DFT results

With r²SCAN, we obtain for SrPtGa4 in Cmcm a shortest Pt–Ga bond length of 2.47 angstrom, a smallest gallium–gallium separation d_min of 2.67 angstrom and a shortest Sr–Ga bond length of 3.02 angstrom. With r²SCAN+U+rVV10, we obtain for Cu₂FeCl₆ in No. 46 a shortest Cu–Cl bond length of 2.17 angstrom and a shortest Fe–Cl bond length of 2.22 angstrom. Calculations on MgCo₆Zn₆ in No. 71 with r²SCAN yield a smallest cobalt–cobalt separation d_min of 2.42 angstrom, a shortest Co–Zn bond length of 2.49 angstrom and a shortest Mg–Zn bond length of 2.76 angstrom. Calculations on ZrPd₄Au₄ in No. 139 with r²SCAN yield a shortest Zr–Pd bond length of 2.79 angstrom and a shortest Pd–Au bond length of 2.82 angstrom. With r²SCAN, we obtain for Zr₄Sb₂AsP in No. 164 a shortest Zr–P bond length of 2.62 angstrom, a shortest Zr–As bond length of 2.68 angstrom and a shortest Zr–Sb bond length of 2.95 angstrom. Calculations on Ca₄RhAg in No. 15 with r²SCAN yield a shortest Ca–Rh bond length of 2.89 angstrom and a shortest Ca–Ag bond length of 3.11 angstrom. With r²SCAN, we obtain for CeAu₄Si₂ in No. 65 a smallest silicon–silicon separation d_min of 2.38 angstrom, a shortest Au–Si bond length of 2.49 angstrom and a shortest Ce–Au bond length of 3.24 angstrom. Calculations on LiSr3Os2O9 in P-3m1 with r²SCAN yield a shortest Os–O bond length of 1.87 angstrom, a shortest Li–O bond length of 2.05 angstrom and a shortest Sr–O bond length of 2.72 angstrom. Calculations on Ca₂Pd₃InGa₄ in No. 115 with r²SCAN yield a shortest Pd–Ga bond length of 2.47 angstrom, a shortest In–Ga bond length of 2.68 angstrom and a shortest Ca–Ga bond length of 3.22 angstrom. Calculations on Rb₂CoFeS₄ in No. 70 with r²SCAN+rVV10 yield a shortest Co–S bond length of 2.20 angstrom, a shortest Fe–S bond length of 2.21 angstrom and a shortest Rb–S bond length of 3.40 angstrom. With r²SCAN, we obtain for Sr2Cu2HfSe5 in C2/m a shortest Cu–Se bond length of 2.41 angstrom, a shortest Hf–Se bond length of 2.69 angstrom and a shortest Sr–Se bond length of 3.04 angstrom. Calculations on Sc2Ni2Ag in P4/mbm with r²SCAN yield a smallest nickel–nickel separation d_min of 2.48 angstrom, a shortest Sc–Ni bond length of 2.62 angstrom and a shortest Ni–Ag bond length of 2.78 angstrom. With r²SCAN, we obtain for La₆AgIn₅ in No. 65 a shortest La–Ag bond length of 3.37 angstrom and a shortest La–In bond length of 3.37 angstrom. Calculations on La2ZnVO6 in P21/c with r²SCAN+U yield a shortest V–O bond length of 1.87 angstrom, a shortest Zn–O bond length of 2.08 angstrom and a shortest La–O bond length of 2.42 angstrom. With r²SCAN, we obtain for Zr₂Nb₂Ru in No. 139 a smallest niobium–niobium separation d_min of 2.77 angstrom and a shortest Zr–Ru bond length of 2.84 angstrom. With r²SCAN, we obtain for Fe₅IrPt₄ in No. 47 a shortest Fe–Ir bond length of 2.62 angstrom and a shortest Fe–Pt bond length of 2.65 angstrom. With r²SCAN+U, we obtain for V2OF5 in Pc a shortest V–O bond length of 1.64 angstrom and a shortest V–F bond length of 1.89 angstrom. Calculations on RaAuAmSe₃ in No. 63 with r²SCAN+rVV10 yield a shortest Au–Se bond length of 2.60 angstrom, a shortest Am–Se bond length of 2.90 angstrom and a shortest Ra–Se bond length of 3.33 angstrom. With r²SCAN, we obtain for V2ZnC in R3m a shortest V–C bond length of 2.00 angstrom and a shortest V–Zn bond length of 2.73 angstrom. Calculations on Mg5In2Al in I4/mmm with r²SCAN yield a shortest Mg–Al bond length of 3.07 angstrom, a smallest magnesium–magnesium separation d_min of 3.07 angstrom and a shortest Mg–In bond length of 3.15 angstrom. With r²SCAN, we obtain for Sr2Pd3Sn4 in Fmmm a shortest Pd–Sn bond length of 2.70 angstrom and a shortest Sr–Sn bond length of 3.46 angstrom. With r²SCAN+rVV10, we obtain for KTl₃Sb₂Se₆ in No. 12 a shortest Sb–Se bond length of 2.63 angstrom, a shortest Tl–Se bond length of 2.76 angstrom and a shortest K–Se bond length of 3.26 angstrom. With r²SCAN+rVV10, we obtain for Rb₂PdP₂ in No. 63 a smallest phosphorus–phosphorus separation d_min of 2.17 angstrom, a shortest Pd–P bond length of 2.41 angstrom, a shortest Rb–Pd bond length of 3.39 angstrom and a shortest Rb–P bond length of 3.40 angstrom. Calculations on La₃CoSb in No. 62 with r²SCAN+rVV10 yield a shortest La–Co bond length of 2.31 angstrom and a shortest La–Sb bond length of 3.34 angstrom. With r²SCAN, we obtain for Ca₃Y in No. 166 a shortest Ca–Y bond length of 3.77 angstrom and a smallest calcium–calcium separation d_min of 3.82 angstrom. With r²SCAN+U, we obtain for TiV2MoO6 in R3 a shortest Ti–O bond length of 1.92 angstrom, a shortest V–O bond length of 1.97 angstrom and a shortest Mo–O bond length of 2.10 angstrom. Calculations on Rb2PbO3 in Cmc21 with r²SCAN yield a shortest Pb–O bond length of 2.03 angstrom and a shortest Rb–O bond length of 2.80 angstrom. Calculations on Fe₂SbTe₃ in No. 6 with r²SCAN yield a shortest Fe–Sb bond length of 2.54 angstrom and a shortest Fe–Te bond length of 2.54 angstrom. With r²SCAN, we obtain for Y₂ZnGa in No. 123 a shortest Y–Zn bond length of 3.08 angstrom and a shortest Y–Ga bond length of 3.09 angstrom. Calculations on Ag₄InAl₂ in No. 156 with r²SCAN yield a shortest Ag–Al bond length of 2.73 angstrom, a smallest silver–silver separation d_min of 2.90 angstrom and a smallest indium–indium separation d_min of 3.00 angstrom. With r²SCAN, we obtain for Co3GaSn5 in C2/m a shortest Co–Ga bond length of 2.36 angstrom and a shortest Co–Sn bond length of 2.45 angstrom. Calculations on RhNpRuO₆ in No. 163 with r²SCAN+U yield a shortest Ru–O bond length of 2.02 angstrom, a shortest Rh–O bond length of 2.04 angstrom and a shortest Np–O bond length of 2.10 angstrom.